Calculated properties

revPBE+D3(BJ) run on indium(I) oxide (In2O) (space group Pn-3m, #224) finished: min. optical phonon freq. at Γ (imag. as negative) = -86.83 cm^-1
SevenNet-0 (machine-learned potential) run on MnFePt (space group P3m1, #156) (remark: not the ground state) finished: min. optical phonon freq. at Γ (imag. as negative) = 74.03 cm^-1